Computed values

Be at the Nb position (Be_Nb) in zeta-niobium pentoxide was studied in HSE06 hybrid DFT (remark: this charge state isn't settled), where its Be–O nearest-neighbour bond length for charge +3 equals 1.62 Å, its magnitude of the Be displacement from its lattice site for defect charge +3 equals 1.62 Å, its Be–O nearest-neighbour bond length for charge +2 equals 1.53 Å, its magnitude of the Be displacement from its lattice site for defect charge +2 equals 1.39 Å, its Be–O nearest-neighbour bond length for charge +1 equals 1.56 Å and its magnitude of the Be displacement from its lattice site for defect charge +1 equals 1.00 Å.